First-principles data

crystal; symmetry; system; functional; remark; result
güggenite (MgCu2O3); -; carbon at the oxygen position (5-fold site), 8.33% C doping; DFT-r2SCAN; -; DOS near EF (about ±0.4 eV) 0.291 states/eV per atom
Sc2Zr3Zn2; R3m; neutral zinc vacancy defect (next to 6 Sc, 3 Zn and 2 Zr), calculated in a cell of 28 atoms; DFT-r2SCAN; -; DOS near EF (about ±0.4 eV) 0.768 states/eV per atom
BaSnRhGe2; Fmm2; -; LDA (VWN); -; DOS near EF (about ±0.4 eV) 0.437 states/eV per atom
Ca2Zn7In; C222; copper at the zinc position (site 3 of 5), substitution level 1/21; HSE12s; -; DOS near EF (about ±0.4 eV) 0.377 states/eV per atom
TiTaSi; P31m; neutral Ti-on-Ta antisite, 27-atom cell; DFT (LDA); -; DOS near EF (about ±0.4 eV) 0.757 states/eV per atom
HfZrAu2; P4mm; neutral Hf-on-Zr antisite, 32-atom cell; DFT-PBEsol; -; DOS near EF (about ±0.4 eV) 0.508 states/eV per atom
HfTa3Si2; Fmm2; -; DFT-HSE06; -; DOS near EF (about ±0.4 eV) 0.401 states/eV per atom
Cs2NaVCl6; Fm-3m; tellurium at the chlorine position, 8.33% Te doping; DFT-PBEsol; -; "DOS near EF (about ±0.4 eV) 0.336 states/eV per atom; spin polarization near the Fermi level 99.47 %; total spin magnetic moment of the cell 3 Bohr magnetons; maximum local spin moment 1.744 Bohr magnetons"
H6Cu3NiO6Cl2; R-3m; neutral Cu vacancy, 36-atom cell; DFT-PBEsol; doubtful: the moment doesn't fit the electron count, so bands are partly filled on this k-mesh; "DOS near EF (about ±0.4 eV) 0.221 states/eV per atom; spin polarization near the Fermi level 5.84 %; total spin magnetic moment of the cell 1.115 Bohr magnetons; maximum local spin moment 0.688 Bohr magnetons"
hexagonal ditungsten trinitride; -; -; r²SCAN+rVV10; -; DOS near EF (about ±0.4 eV) 0.349 states/eV per atom
USiSe; I4/mmm; neutral Si vacancy, 30-atom cell; DFT-PBEsol; -; "DOS near EF (about ±0.4 eV) 1.769 states/eV per atom; spin polarization near the Fermi level 63.14 %; total spin magnetic moment of the cell 17.54 Bohr magnetons; maximum local spin moment 1.681 Bohr magnetons"
Ta4ZnGaC2; P-6m2; germanium at the gallium position, substitution level 1/4; DFT-PBEsol; -; DOS near EF (about ±0.4 eV) 0.375 states/eV per atom
Sc6ZnSb2; P-62m; -; revTPSS; -; DOS near EF (about ±0.4 eV) 1.246 states/eV per atom
BaY3Ru; P63/mmc; -; DFT-r2SCAN; -; DOS near EF (about ±0.4 eV) 0.946 states/eV per atom
AlB2-type vanadium diboride; P6/mmm; lutetium at the vanadium position, substitution level 1/8; optB88-vdW+U; -; DOS near EF (about ±0.4 eV) 0.386 states/eV per atom
NbSe2 (niobium diselenide); P63/mmc; palladium at the niobium position (site 2 of 2), substitution level 1/16; HISS; doubtful: the cells may differ in a second way, such as a distortion that only some of them made, so their differences needn't come from the stated change; DOS near EF (about ±0.4 eV) 0.356 states/eV per atom
PrRu2P2; I4/mmm; -; DFT-r2SCAN; doubtful: it relaxed to a cell whose proportions differ from the given one's by over 8%; "DOS near EF (about ±0.4 eV) 0.684 states/eV per atom; spin polarization near the Fermi level 38.80 %; maximum local spin moment 2.095 Bohr magnetons"
NbWMo2Se8; Cm; -; DFT-r2SCAN; -; DOS near EF (about ±0.4 eV) 0.310 states/eV per atom
L12 ScIr3; -; neutral scandium vacancy defect, calculated in a cell of 32 atoms; DFT-r2SCAN; -; DOS near EF (about ±0.4 eV) 0.875 states/eV per atom
HfTa4VC4; P2/m; boron at the carbon position (next to 2 Hf, 3 Ta and 1 V), substitution level 1/16; DFT-r2SCAN; -; DOS near EF (about ±0.4 eV) 0.298 states/eV per atom
Ca3Rh8In; R3m; platinum at the rhodium position (site 2 of 4), substitution level 1/32; optB88-vdW; -; DOS near EF (about ±0.4 eV) 1.017 states/eV per atom
HfTiCu3; P4/nmm; tantalum at the hafnium position, substitution level 1/8; r²SCAN+SOC; -; DOS near EF (about ±0.4 eV) 0.446 states/eV per atom
LaNi2SbN; Cmcm; -; BEEF-vdW; -; DOS near EF (about ±0.4 eV) 0.704 states/eV per atom
V2PdNi; Cmmm; -; DFT-PBEsol; -; "DOS near EF (about ±0.4 eV) 0.955 states/eV per atom; Voigt–Reuss–Hill shear modulus 99.56 GPa; polycrystalline Young's modulus (Hill) 260.3 GPa; ν (Hill average) 0.307; longitudinal sound speed in the polycrystalline material 6.359 km/s; isotropic aggregate VS 3.355 km/s"